DFT results

Within r2SCAN meta-GGA, CaSr3Si8 (R32) is found to have an average Bader charge of Sr of 1.37 e, an average Bader charge of Ca of 1.41 e and an average Bader charge of Si of -0.69 e.
SrTaO2N (Ama2) was studied in r2SCAN meta-GGA, where its average Bader charge of Sr equals 1.60 e, its average Bader charge of Ta equals 2.83 e, its average Bader charge of O equals -1.38 e and its average Bader charge of N equals -1.67 e.